crystal	space group	theory	ε_∞ (r2SCAN)
CsCuSe₃Zr	Cmcm	DFT (r2SCAN)	8.32
ordered ZnTe₀.₇₅Se₀.₂₅	P4̄3m	DFT (r2SCAN)	7.52
Mg5SeS4	I4/mmm	DFT (r2SCAN)	5.06
Bi₆O₁₂Te	R3̄	DFT (r2SCAN)	5.48
AsGeLiTe	Pca2₁	DFT (r2SCAN)	8.91
O₃Sn₂Sr	Pcca	DFT (r2SCAN)	3.92
CdSc2S4	Fd-3m	DFT (r2SCAN)	6.47
CuPdRbS₅	P2₁/m	DFT (r2SCAN)	7.26
Al2Si2O7	C2/c	DFT (r2SCAN)	2.71
tetragonal cesium perrhenate	I4₁/amd	DFT (r2SCAN)	2.52
Ba2ScSbO6	Fm-3m	DFT (r2SCAN)	4.20
GeN₄SnZn₂	Pmn2₁	DFT (r2SCAN)	6.29
Ba₂OTe	P4/nmm	DFT (r2SCAN)	4.83
O₄SnTi	I4₁md	DFT (r2SCAN)	5.36
spinel magnesium gallate	-	DFT (r2SCAN)	3.43
hafnium carbodiimide	Pbcn	DFT (r2SCAN)	4.09